First-principles data

| Compound | Symmetry | Theory | Calculated band gap [eV] |
|---|---|---|---|
| AgAu₅ | Cmmm | HSE06 | 0.00 |